Formula; Space group; Case; Theory; Remark; Result
TaVIr2O8; #71; +1% biaxial strain in the (001) plane; r2SCAN; -; "near-Fermi-level density of states (DOS, window half-width ≈ 0.4 eV) 0.313 states/eV per atom; spin polarization near the Fermi level 28.99 %; largest local magnetic moment (spin contribution) 1.126 μB; strain-induced change in total energy 4.510 meV atom⁻¹; average of the two in-plane principal stresses (tension taken as positive) 6.550 GPa"
Ba10SrLa; #139; -; r2SCAN; -; "near-Fermi-level density of states (DOS, window half-width ≈ 0.4 eV) 1.432 states/eV per atom; shear modulus (VRH average) 6.49 GPa; Hill Young's modulus E_H 15.83 GPa; stiffness matrix element C11 20.69 GPa; stiffness matrix element C12 1.20 GPa; stiffness matrix element C13 7.20 GPa"
AgSnSb; #46; -; HSE06; doubtful: the k-mesh, or the interpolation on it, may be too coarse; "near-Fermi-level density of states (DOS, window half-width ≈ 0.4 eV) 0.398 states/eV per atom; maximum zone-centre phonon frequency ω_max of the modelled cell 147.2 cm^-1"
PtTe; #63; -; HSE12; -; "near-Fermi-level density of states (DOS, window half-width ≈ 0.4 eV) 0.410 states/eV per atom; maximum zone-centre phonon frequency ω_max of the modelled cell 161.3 cm^-1"